Computed values

Formula & Symmetry & Case & Method & Remark & Surface energy [J m⁻²] \\
\hline
MnRu5Ga4 & P4/mmm & (101) surface, 11.7 Å film & r²SCAN+rVV10 & doubtful: it includes the strain energy of another functional's geometry & 2.8 \\
InNiGe & F-43m & (110) surface, 10.4 Å film & r2SCAN meta-GGA & - & 1.0 \\
L21 AlPd2Ti & - & (110) facet, film thickness 15.3 Å & DFT (PBEsol) & - & 1.7 \\
tetragonal GaPtZr4 & I422, tetragonal & (100) facet, film thickness 10.0 Å & DFT (PBEsol) & - & 2.1 \\